Calculated properties

rev-vdW-DF2 run on *CH3NCCH2 + *O → *CH3NCCH + *OH on Ru(10-11) finished: C–H distance in the transition state, breaking bond = 1.50 angstrom, forming H-O bond distance at the TS = 1.13 angstrom, abs(ν_imag) at the TS, rigid slab = 894 cm⁻¹, total net Bader charge of the adsorbed species in the TS geometry = -1.28 e, zero-point energy correction to the forward activation energy = -0.16 eV